Calculated properties

When the (110) surface of YZrZn2 in Fm-3m (9.6 Å film) is calculated with GGA-PBEsol, the DOS near E$_{F}$ (about ±0.2 eV) is 1.042 states/eV per atom.